Simulation summary

Within PET-MAD-S 1.6 (machine-learned potential), WRh$_{2}$Al (space group P4/mmm) is found to have an enthalpy of formation of -0.60 eV per atom. CdZnSSe (space group P3m1) (under biaxial strain of -2.4% in the (0001) plane) was studied in LDA, where its energy relative to the unstrained structure equals 10.46 meV per atom and its mean in-plane stress (negative in compression) equals -3.030 GPa. W3Rh5 (space group Amm2) was studied in PET-MAD-S 1.6 (machine-learned potential) (remark: without LO-TO splitting), where its top zone-centre optical mode equals 244 cm^-1. Experiment gives Zr2InN (hexagonal, P63/mmc) a density of 7.53 g/cm³ (X-ray density). Within r²SCAN, Zr$_{2}$InN (space group R3m) is found to have a density ρ of 7.387 g/cm3, a mean nearest-neighbour (NN) spacing of 2.483 Å, a cell parameter a of 3.284 Å, a unit-cell parameter c of 22.47 Å and an average In-site bond length (13 nearest neighbors) of 3.251 Å. Within rMS-RPBEl, ordered Mg$_{0.5}$Zn$_{0.5}$O (space group P4/nmm) (+1.5% uniaxial deformation along [100]) is found to have an energy relative to the unstrained structure of 1.695 meV per atom and a uniaxial stress σ (positive in tension) of 3.666 GPa. Within MS1, BeAg2TiS4 (beryllium silver titanium sulfide) (space group I-42m, no. 121) is found to have a hole effective mass m$_{h}$* harmonically averaged over directions of 3.530 m₀. Within r²SCAN, InB$_{3}$SbAs$_{3}$ (space group Pm) is found to have a V/N of 18.0 Å^3/atom. Within r²SCAN, Rb$_{2}$CdF$_{2}$I$_{2}$ (space group I4/mmm) (under biaxial strain of -1% in the (001) plane) is found to have a cell parameter a of 4.767 Å, a unit-cell parameter c of 17.49 Å, a density ρ of 4.805 g/cm3, a mean nearest-neighbour (NN) spacing of 2.698 Å, a shortest Rb–X distance (X in the first shell) of 2.997 Å and a maximum first-shell bond length around rubidium of 2.997 Å. PbSe2 (space group Pa-3) (+2.4% biaxial strain in the (111) plane, other dimensions held) was studied in PBEsol (remark: without LO-TO splitting), where its top zone-centre optical mode equals 261 cm^-1. Within PET-OMat-S (machine-learned potential), MnFe$_{2}$Co$_{3}$ (space group P2/m) is found to have a V/N of 10.4 Å^3/atom. RhAg$_{4}$ (space group I4/m) (under uniaxial strain of +2.4% in the [001] direction, other dimensions fixed) was studied in HSE06, where its calculated E$_{gap}$ equals 0.00 eV. Within PET-OMat-S (machine-learned potential), CoV (space group Pm$\bar{3}$m) (remark: without LO-TO splitting) is found to have a top zone-centre optical mode of 220 cm^-1. Within PBEsol, Cd$_{5}$SnS$_{5}$Te (space group P3m1) (remark: without LO-TO splitting) is found to have a top zone-centre optical mode of 247 cm^-1. Sc$_{2}$HfCu (space group P4/mmm) (+0.5% uniaxial deformation along [001]) was studied in MACE-MPA-0 (machine-learned potential), where its minimum optical phonon frequency ω$_{min}$ at the Γ point (imaginary modes negative) equals 95.52 cm^-1. Within PET-OMAD-S (machine-learned potential), Cs$_{2}$AuBi (space group Cmcm) is found to have a V/N of 41.8 Å^3/atom. Within WC, V$_{4}$RhAu$_{3}$ (space group I4/mmm) is found to have a density of states N(E) averaged over approximately E$_{F}$ ± 0.2 eV of 0.962 states/eV per atom.